Computed values

[HSE06 hybrid DFT] zinc-blende GaP [F-43m], interstitial Mo: distance from the Mo atom to its nearest neighbour, Ga (charge +2) = 2.53 Å, distance from the Mo atom to its nearest neighbour, Ga (charge +1) = 2.50 Å, distance from the Mo atom to its nearest neighbour, Ga (charge 0) = 2.49 Å